Calculated properties

single Cs adatom on a free-standing pristine 1H-MoS2 monolayer, at the relaxed adatom position; r2SCAN+rVV10 (remark: this method missed its lab check); d⊥ from the sheet mid-plane 4.40 Å
amorphous oxide of Ga and Zn in the atomic ratio 1:2, Zn atom (bonded to 4 O at 1.91 to 2.05 Å), quenched structure 2, no defects; r²SCAN (remark: such values missed their lab check; a learned potential made the glass); ⁶⁷Zn quadrupole coupling constant (C_Q) -23.0 MHz; asymmetry parameter of the nuclear quadrupole interaction 0.27
zinc-blende GaAs, As antisite on the Ga site (As_Ga), lowest-energy structure taken separately for each charge; r²SCAN; transition level ε(+/2+) measured from the VBM 0.18 eV; pressure coefficient of ε(+2/+1) − EV 8 meV/GPa; pressure derivative of the (+2/+1) level depth below the conduction-band minimum 103 meV/GPa
SiH2N(CH3)2* → N(CH3)2* + SiH2* on Mo(110); RPBE//rev-vdW-DF2; activation energy from the adsorbed reactant 0.39 eV
gas-phase reaction BiH2(NHMe) → BiH + MeNH2; transition-state theory on PBE0-D3(BJ) (remark: not checked against measurements; the products need a change of spin); base-10 logarithm of the high-pressure limiting rate constant (in s⁻¹) at 200 °C -2.4; base-10 logarithm of the high-pressure limiting rate constant (in s⁻¹) at 300 °C 0.4; base-10 logarithm of the high-pressure limiting rate constant (in s⁻¹) at 400 °C 2.3
4-layer stack of InSe in AbbA BccB CaaC AccA stacking, site order: bottom to top, uppercase = anion; HSE06 on r2SCAN+rVV10 geometries (remark: not checked against measurements); highest valence-band energy minus the top-side vacuum energy, at 0.11 of the way from the Γ point to the K point -5.934 eV; wavefunction weight on layer 1 from the bottom at the valence band edge Ev 16 %; wavefunction weight on layer 2 from the bottom at the valence band edge Ev 37 %; wavefunction weight on layer 3 from the bottom at the valence band edge Ev 34 %; wavefunction weight on layer 4 from the bottom at the valence band edge Ev 13 %; zone-center conduction-band minimum (CBM) measured from the upper-surface vacuum level -4.423 eV
gaseous InCl2(OSiH3), name: dichloro(siloxo)indium; r2SCAN-D4//ωB97X-D3(BJ) (remark: not checked against measurements); VIE 10.42 eV; vertical electron affinity EA_v 1.16 eV; adiabatic electron affinity (AEA) 2.52 eV; VDE of the anion 3.52 eV
a-InGaZnO4 (cooled at 270 K/ps) with interstitial H; HSE (remark: a learned potential made the glass; not checked against measurements; only 14 of 32 sites gave a value; in r2SCAN it would probably ionise first at some sites; a larger cell would probably lower r2SCAN's barrier at some sites); std. dev. over sites of the lowest single-hop barrier, H from metal to hydroxyl, charge -1 0.45 eV
free-standing Hf0.5Zr0.5O2 slab (parent phase: polar orthorhombic Pca21, orientation: (001), cation layers: 6), polar c axis, alternating Hf and Zr planes, 3 H2O adsorbed on each surface per 26 Å² cell, surfaces labeled by the as-cut polarization; PBEsol on r2SCAN+rVV10 geometries (remark: the same calculation in r2SCAN+rVV10 missed its lab check; the film left that phase as it relaxed, and what it became depends on the search; rough, as the bare film leaves this phase); E_ads per H2O on the clean slab (negative if exothermic) -1.096 eV
abstraction reaction Al(CH3)2Cl + CH3 → Al(CH2)(CH3)Cl + CH4 in the gas phase; PBE0-D3(BJ)//ωB97X-D3(BJ); ΔH_rxn at 298 K -24.0 kJ/mol
the gas-phase dissociation Ga(EtCp)Me → Ga(EtCp) + CH3; PBE0-D3(BJ)//ωB97X-D3(BJ) (remark: not checked against measurements); bond cleavage energy at 0 K 0.35 eV
CdTe (space group #216), antiphase domain boundary on (110), laterally displaced from the ideal geometry, in-plane biaxial strain ε = −2%; PBEsol on r2SCAN geometries (remark: not checked against measurements); planar fault energy 929 mJ/m²